Ta5Ge3C (P63/mcm) by DFT-r2SCAN -> heat of formation -0.47 eV/atom
GaCr₂Se₄ (#227) by DFT-r2SCAN -> heat of formation -0.77 eV/atom
Mg3Pd4Sn2 (P-3m1) by DFT-r2SCAN -> heat of formation -0.61 eV/atom
La₄SiAsS₂ (#10) by r²SCAN+rVV10 -> heat of formation -1.90 eV/atom
YZrCu₄Si₄ (#123) by DFT-r2SCAN -> heat of formation -0.55 eV/atom
RbZnSnCl₅ (#15) by r²SCAN+rVV10 -> heat of formation -1.55 eV/atom
Rb3BiNp2Te6 (C2/m) by r²SCAN+rVV10 -> heat of formation -1.19 eV/atom
Rb₃Sm₂AcTe₆ (#12) by r²SCAN+rVV10 -> heat of formation -1.69 eV/atom
Li₅OsO₅ (#12) by DFT-r2SCAN -> heat of formation -1.86 eV/atom
Ce₄YN₅ (#139) by DFT-r2SCAN -> heat of formation -1.74 eV/atom
BaAgNbSe₄ (#11) by r²SCAN+rVV10 -> heat of formation -1.10 eV/atom
Rb2BaPb2S4 (C2/m) by r²SCAN+rVV10 -> heat of formation -1.25 eV/atom
Sc₂ZrInO (#123) by DFT-r2SCAN -> heat of formation -1.49 eV/atom
Hf₂GeAs₃ (#115) by DFT-r2SCAN -> heat of formation -0.79 eV/atom
Ca₃Y₂ScSe₆ (#12) by DFT-r2SCAN -> heat of formation -2.11 eV/atom
OsAsSe (P21/c) by DFT-r2SCAN -> heat of formation -0.30 eV/atom
LaCo₂GaN (#63) by DFT-r2SCAN -> heat of formation -0.57 eV/atom
ScTiGa₂ (#123) by DFT-r2SCAN -> heat of formation -0.56 eV/atom
TaNiPt2 (Pmmn) by DFT-r2SCAN -> heat of formation -0.70 eV/atom
La₄B₆O₁₅ (#15) by DFT-r2SCAN -> heat of formation -3.18 eV/atom
Li₄PbNiO₆ (#5) by r²SCAN+U -> heat of formation -1.60 eV/atom
TiPd₄Cu (#12) by DFT-r2SCAN -> heat of formation -0.44 eV/atom
TiVRu (#63) by DFT-r2SCAN -> heat of formation -0.49 eV/atom
AgCdO₂ (#12) by DFT-r2SCAN -> heat of formation -0.70 eV/atom
C₁₂H₁₆AgBF₄N₄O₂ (#81) by r²SCAN+rVV10 -> heat of formation -0.48 eV/atom
Ni₅Ge (#12) by DFT-r2SCAN -> heat of formation -0.12 eV/atom
Fr₂NaAlH₆ (#225) by DFT-r2SCAN -> heat of formation -0.28 eV/atom
ordered Hf₀.₇₅Ti₀.₂₅Ir₃ (#123) by DFT-r2SCAN -> heat of formation -0.83 eV/atom
Hf₂NbBi (#123) by DFT-r2SCAN -> heat of formation -0.16 eV/atom
C7H7BrOS (P212121) by r²SCAN+rVV10 -> heat of formation -0.09 eV/atom
LiMnPa₂Se₆ (#146) by r²SCAN+rVV10 -> heat of formation -1.35 eV/atom
SrCdInBr5 (C2/c) by r²SCAN+rVV10 -> heat of formation -1.40 eV/atom